formula & symmetry & system & method & remark & calculated energy of the lowest unoccupied state relative to the highest occupied state [eV] \\
\hline
2H-WTe$_{2}$ & - & substitutional Mn on the W site, substituted fraction x = 1/8 & optB88-vdW & - & 0.000 \\
ordered Cd$_{0.8}$Hg$_{0.2}$S$_{0.8}$Se$_{0.2}$ & P1 & substitutional As on the S site (site 4 of 4), substituted fraction x = 1/16 & HSE06 & doubtful: a missing or small moment may come from starting with too little spin, or none & 0.000 \\